First-principles data

* ordered ZnSe0.75S0.25 in #215: DFT (PBEsol) (remark: doubtful: it includes the strain energy of another functional's geometry) energy of mixing ΔE_mix (reference states: ZnS and ZnSe, both in space group F-43m) 7.287 meV atom⁻¹
* beta-hafnium nitride bromide, 2D slab, 1 layer thick: PBE+D3(BJ) energy of cleavage 0.31 J m-2